Calculated properties

crystal; case; functional; remark; common logarithm of the net per-site reaction rate in s⁻¹ at 150 °C, competition from other reactions ignored; common logarithm of the net per-site reaction rate in s⁻¹ at 250 °C, competition from other reactions ignored; common logarithm of the net per-site reaction rate in s⁻¹ at 350 °C, competition from other reactions ignored; common logarithm of the net per-site reaction rate in s⁻¹ at 450 °C, competition from other reactions ignored
a-SiO₂ (4.1 OH/nm²); reaction OH* + AcOH → OAc* + H2O (AcOH = acetic acid), 1.45 nm² cell, gas at 10 Pa; transition-state theory on ωB97M-V//r2SCAN+rVV10; "r2SCAN+rVV10 missed its lab check on sticking probabilities; one patch of a glass that a learned potential made; the slab has a lower form"; -2.3; -2.1; -1.9; -1.8